DFT (PBEsol) predicts that AlSrSiH (P3m1) (remark: without LO-TO splitting) has a highest phonon wavenumber at q = 0 (without LO–TO splitting) of 1187 cm^-1.

DFT-LDA gives Al₂CuAg (P6̄m2) (remark: without LO-TO splitting) a highest phonon wavenumber at q = 0 (without LO–TO splitting) of 299 cm^-1.